Calculated properties

crystal	symmetry	system	functional	remark	result
Ru (hcp) sigma-7 (21-30)[0001] symmetric tilt boundary containing Hf	-	one solute atom per 0.61 nm²	PBEsol	only its sign in r2SCAN was checked against measurements; the host has moments that may be an artifact	Δ(2γ_int) per solute atom in the Rice-Wang model, solute in the as-cleaved position (negative = embrittling) 0.46 eV
amorphous Al2O3 on amorphous InGaZnO4	-	Ga atom (bonded to 3 O at 1.78 to 1.89 Å and 1 N at 1.96 Å; bonded to the added N; 4.2 Å into the amorphous InGaZnO4 from the interface) at an O vacancy with added N (charge +4; spin moment 1 μB; 3.4 Å into the amorphous InGaZnO4 from the interface) in a stack	PBEsol ΔSCF on HSE06 geometries	atoms' shifts narrowly missed their lab check; one small model of the interface; the mean of any spin-split line; includes a wider rearrangement of the stack; an unsure alignment; atoms move off their sites; the defect has rebonded away from its first site	Ga 2p XPS peak shift toward higher binding energy from the average position inside the amorphous InGaZnO4 before the defect is introduced 0.68 eV
nitridated SiO2 on Si0.75Ge0.25(110) strained to Si	-	O atom (bonded to 2 Si at 1.61 to 1.66 Å with an angle of 145°; 3.4 Å from the defect's centre; 0.5 Å into the amorphous SiO2 from the interface) at a Si dangling bond (backed by two Si and one Ge) (charge 0; spin moment 1 μB; 1.0 Å into the Si0.75Ge0.25 from the interface) in a stack	HSE06	one small model of the interface	IAO partial charge on O in the ground state -0.89 e
alpha-Al2O3	-	Y-Y pair (Y_Al–Y_Al), charge +1, spin 1/2, about C1 symmetry, nucleus: O with 4 Al at 1.86 to 1.99 Å, 2.57 Å from the atom with the most spin	HSE06	-	¹⁷O A_iso -6.24 MHz; anisotropic part b of the ¹⁷O hyperfine interaction (A∥ = a_iso + 2b) -8.31 MHz; nuclear quadrupole coupling constant of ¹⁷O 1.81 MHz; EFG asymmetry parameter η 0.69; net spin within the atom's Voronoi cell 0.045 electrons; integrated s spin density inside the atomic PAW sphere 0.001 electrons
HfAl2O5 in the amorphous state	-	reaction Al-O + H2 → Al-H + H-O of one molecule with one Al-O bond, at one 1.73 Å bond picked for a low product, with the attacked Al bonded to 4 O, and the leaving O to 3 Al at angles of 116° and 125° to the bond, with the molecule beside it, before it reacts	r2SCAN+rVV10	a learned potential made the glass	Bader charge on Al at the site of attack 2.48 e; atoms-in-molecules (AIM) net charge of the leaving oxygen -1.66 e; AIM charge on the attacking hydrogen atom from the reactant molecule -0.07 e; Bader charge on the transferred H atom 0.04 e
beta-Si3N4 (0001) (clean surface)	-	Si atom (bonded to 3 C and N; Si-C 1.85 to 1.89 Å, Si-N 1.89 Å) of intact adsorbed SiMe3(NHSiMe3), coverage 0.67 per nm²	HSE06 ΔSCF on r2SCAN+rVV10 geometries	not checked against measurements; the surface is metastable, as it has a lower form; at best metastable, as a reacted form is lower	Si 2p3/2 core-electron binding-energy shift relative to Si with N and 3 C neighbours in gas-phase SiMe3(NHSiMe3) 1.40 eV
non-crystalline In-Ga oxide of metal composition In:Ga = 2:1	-	In atom (bonded to 5 O; 3.11 Å from the defect) at interstitial H (charge +1; as a hydroxyl; nearest metals In at 2.5 Å, In at 2.6 Å, In at 2.8 Å, Ga at 2.8 Å and In at 3.1 Å)	r²SCAN	such values missed their lab check, which had only other elements; a learned potential made the glass	quadrupole coupling constant C_Q of ¹¹⁵In -323 MHz; EFG asymmetry parameter η 0.79
CH3C(O)2CHC(CH)O adsorbed on Ir(100)	-	-	rev-vdW-DF2	this method missed its lab check	energy of formation from CH4(g), H2O(g) and H2(g) 4.80 eV
F-43m CdTe host with bromine incorporated at 3.12% of the tellurium lattice positions (4.5×10²⁰ cm⁻³)	-	periodic array of neutral dopants, at the undoped r2SCAN+rVV10 lattice, no spin-orbit coupling	HSE06 on r2SCAN geometries	not checked against measurements	electron–dopant scattering potential (rms matrix element × cell volume) for states 0.48 Å⁻¹ apart and 1.21 eV from the band edge 96 eV Å³
V_SiH_3 near the interface of amorphous SiO2 on amorphous InGaZnO4	-	1.8 Å into the amorphous SiO2 from interface 1	r²SCAN	one site in one model; shallow levels aren't counted; includes a wider rearrangement of the stack	stable charge state q at EF = EV (amorphous InGaZnO4) 3 e; stable charge state with the Fermi level at the conduction band minimum of a-InGaZnO4 -1 e
H-terminated Si0.5Ge0.5(100)-(2×1) with one H per dimer atom	-	etch step (*Ge)(*Si)(*SiH)GeH + Cl2(g) → (*Ge)(*SiH)GeHCl + *SiCl (Cl2 breaking the Ge-Si back bond), at the Ge that starts bonded to H at 1.54, Si at 2.40, Si at 2.46 and Ge at 2.44 Å, whose 2.40 Å bond breaks, 1.22 nm² cell	rev-vdW-DF2//r2SCAN+rVV10	not checked against measurements; one random arrangement of the alloy	ΔE (separated reactants → product) -1.89 eV
wurtzite AlN	P63mc	Zr on Al's site next to Zr on Al's site, charge +1, spin 1/2, about Cs symmetry, nucleus: N with 3 Al at 1.87 to 1.89 Å and 1 Zr at 2.09 Å, 2.09 Å from the atom with the most spin, mean of 2 alike	r2SCAN on HSE06 geometries	-	e²Qq/h (¹⁴N) -0.96 MHz; net spin within the atom's Voronoi cell 0.038 electrons
hexagonal wurtzite Zn0.67Mg0.33O with 2.08% anion-site Se doping	-	stress-free, one quasi-random Zn32Mg16O47Se cell, lowest unconstrained path found for polarization reversal in 48 formula units	PBEsol	not checked against measurements	ferroelectric switching barrier 55.6 meV per formula unit
OH-terminated α-cristobalite SiO2(101) bearing 4.9 single Si–OH groups per square nanometer	-	N atom (in C12H33N4Ti; bonded to 2 C and Ti; N-C 1.45 to 1.46 Å, N-Ti 1.90 Å; one of 2 alike) of reacted Ti(NEtMe)4 (turned into C12H33N4Ti (with H from the slab, on O)), coverage 0.61 per nm²	r2SCAN ΔSCF on r2SCAN+rVV10 geometries	not checked against measurements; other products may be lower	core-level N 1s binding-energy shift (relative to N bonded to 2 C and Ti in gaseous Ti(NEtMe)4) 0.30 eV
non-crystalline In-Ga oxide of metal composition In:Ga = 1:1	-	O atom (of those within 4 Å) whose 1s level changes most at an O vacancy holding one H (charge -1; with two electrons trapped on metals)	HSE06 on r2SCAN geometries	such values missed their lab check; a learned potential made the glass; some sites may ionize in a larger cell; some sites aren't minima in HSE06; some sites include a lasting rearrangement of the glass; most sites are probably less stable than at charge +1	33-site mean of the magnitude of C_Q = eQV_zz/h for O-17 4.02 MHz; unsigned ¹⁷O QCC (C_Q), min. over 33 sites 1.66 MHz; highest absolute value of C_Q(¹⁷O) across 33 sites 6.04 MHz; 1σ variation over 33 sites in the unsigned ¹⁷O NMR quadrupolar coupling C_Q 1.29 MHz; average absolute ¹⁷O quadrupole coupling constant C_Q for the 10 sites where O is bonded to 2 In and 1 Ga 4.61 MHz; mean ¹⁷O abs(C_Q), 4 sites bonded to 3 In 4.28 MHz
WOF4 adsorbed on the Cl-precovered (6.4 nm⁻²), Si-terminated (112) surface of tetragonal WSi2	-	1.24 nm² cell	optB88-vdW//rev-vdW-DF2	the same calculation in rev-vdW-DF2 missed its lab check on clean surfaces; the surface itself rearranges; the layer has a lower arrangement that the search missed; may include a further rebuilding of the surface; it binds differently on the clean surface	change in adsorption energy relative to the clean surface (positive = weaker binding) 0.05 eV